Calculated properties

| Crystal | Space group | Case | measured | Theory | Remark | Result |
|---|---|---|---|---|---|---|
| AlNaSi (100) | No. 129 | d_slab = 4.1 Å | - | DFT-r2SCAN | - | electron affinity 2.7 eV |
| LaNbO8Si2 | No. 119 | - | - | DFT-PBEsol | - | shear modulus (Hill average) 67.76 GPa; Young's modulus (Hill average) 181.2 GPa; elastic constant C11 337.2 GPa; elastic constant C12 52.31 GPa; elastic constant C13 123.7 GPa |
| TiNbRu2 | Fm-3m | (110) surface, 4.4 Å film | - | DFT-PBEsol | - | mean distance to the nearest neighbour 2.533 Å; distance between the film's outermost nuclei 2.170 Å; shortest distance between two atoms 2.532 Å |
| ordered Sc0.5In0.5N (010) | No. 12 | d_slab = 6.5 Å | - | DFT-PBE | - | calculated band gap 0.4 eV |
| Li2AgSb | Cmcm | Bi substituting for Sb, 1 in 8 | - | PBE0@PBE | - | calculated widest gap near the Fermi level 1.134 eV; calculated gap between filled and empty levels 1.134 eV |
| ordered SrZr0.5Ti0.5O3 (100) | No. 87 | d_slab = 5.7 Å | - | vdW-DF-C09 | - | electron affinity 1.7 eV |
| OZn (10-10) | - | d_slab = 8.4 Å | electron affinity = 4.6 eV (single crystal, (10-10) face, sputtered and annealed, extrapolated to time zero after annealing, ARUPS) | HSE06@PBE | - | electron affinity 4.6 eV |
| ordered In0.5Ga0.5Bi | - | (001) slab, with a thickness of about 15 Å | - | DFT-r2SCAN | - | work function 4.5 eV |
| LuYIr6B3C | P-6m2 | - | - | revPBE | doubtful: it includes the strain energy of another functional's geometry | energy of mixing from LuYIr6B4 and LuYIr6C4 in the P6/mmm structure -5.405 meV/atom |
| CdMoO6Te | No. 113 | - | a = 5.284 Å (tetragonal), density = 5.682 g/cm³ (tetragonal, X-ray density) | PBE+D3(BJ) | - | lattice constant a 5.297 Å; lattice constant c 9.078 Å; density 5.631 g/cm³; mean distance to the nearest neighbour 1.877 Å; mean spacing of the layers 9.078 Å |
| Al2Ga2GeO8 (001) | No. 12 | d_slab = 15.2 Å | - | MS2 | doubtful: it includes the strain energy of another functional's geometry | surface energy 1.5 J/m² |
| La3LuO4Cl4 | I4mm | - | - | SevenNet-l3i5 (machine-learned potential) | doubtful: the cell and its end members may not have kept one structure | energy of mixing from LaOCl and LuOCl in the P4/nmm structure 16.03 meV/atom |
| ordered In0.5Ga0.5Se | No. 160 | free-standing 2D crystal, 3 layers thick | - | PBE+D3 | doubtful | electron affinity 4.9 eV |
| ordered Mg0.375Zn0.625O | No. 38 | substitutional Ni impurity at the Zn site (site 1 of 3), 20% Ni doping | - | DFT (LDA) | - | lattice constant a 3.206 Å; lattice constant b 12.81 Å; lattice constant c 8.844 Å; mean distance from the doped site to its 4 nearest neighbours 1.918 Å; change in volume per atom -0.914 % |
| rock-salt InN | No. 225 | - | - | DFT (LDA) | doubtful | density of states within about 0.2 eV of the Fermi level 0.040 states/eV per atom |
| Pd2GaSb | Pmn21 | (100) surface, 3.7 Å film | - | DFT-PBEsol | - | density of states within about 0.2 eV of the Fermi level 0.489 states/eV per atom |
| Pt2GeSi | - | (010) film, about 12 Å thick (on the ordered crystal's own axes), with Sn for the outermost Ge | - | DFT-PBE | - | density of states within about 0.2 eV of the Fermi level 0.437 states/eV per atom |
| Al2NiRu | No. 123 | substitutional Ir impurity at the Ru site, substituted fraction x = 1/8 | - | WC | - | density of states within about 0.4 eV of the Fermi level 0.339 states/eV per atom |
| ordered In0.5Ga0.25Al0.25N | No. 156 | neutral In-on-Ga antisite, 32-atom simulation cell | - | DFT-PBE | - | calculated widest gap near the Fermi level 0.419 eV; calculated gap between filled and empty levels 0.419 eV |
| CdO | Fm-3m | (001) surface, 18.8 Å film | - | r2SCAN+rVV10 | - | ionization energy 5.0 eV |
| fluorite-type Al2Pt | - | neutral vacant Al site, 24-site supercell, μ_Al at the Al-rich limit | - | PET-OMat-S (machine-learned potential) | - | formation energy 2.2 eV |
| MoPt2-type Ni2V (001) | - | d_slab = 14.8 Å | - | DFT-r2SCAN | - | work function 5.0 eV |
| L11 NiCu | R-3m | (11-20) surface, 3.7 Å film | - | DFT (LDA) | - | density of states within about 0.2 eV of the Fermi level 1.629 states/eV per atom |
| HSi | No. 164 | free-standing 2D crystal, 2 layers thick | - | r2SCAN+rVV10 | - | electron affinity 2.9 eV |